Simulation summary

Q: What does an NMR calculation (GIPAW in PBEsol, calibrated on measured shifts) give for tetragonal BaPdF4 (P4/mbm) (element: F)?
A: The mean ¹⁹F NMR shift is -373 ppm.